First-principles data

crystal, space group, system, functional, result
HfSeTe, -, sheet, GGA-PBE, unit-cell edge length a 3.871 Å; avg. NN distance rNN 2.756 Å; height difference Δz between the highest and lowest atoms 3.337 Å
Al3AsSb2, P3m1, -1.5% uniaxial strain along [11-20], GGA-PBE, unit-cell edge length a 4.277 Å; c 21.20 Å; density ρ 3.988 g/cm3; avg. NN distance rNN 2.582 Å; minimum distance from As to its nearest neighbors 2.499 Å; longest As bond length in the first coordination shell 2.580 Å
BiSb3Te6, Cm, +2% biaxial strain in the (001) plane, PBE+D3(BJ), unit-cell edge length a 15.53 Å; unit cell dimension b 4.340 Å; c 9.446 Å; density ρ 7.015 g/cm3; avg. NN distance rNN 2.921 Å; minimum distance from Sb to its nearest neighbors 2.880 Å
SnMgLi2Ge2, "R3m, #160", +1.6% isotropic strain within the (0001) plane, GGA-PBE, unit-cell edge length a 4.572 Å; c 21.90 Å; density ρ 3.796 g/cm3; avg. NN distance rNN 2.696 Å; minimum distance from Sn to its nearest neighbors 2.682 Å; longest Sn bond length in the first coordination shell 3.324 Å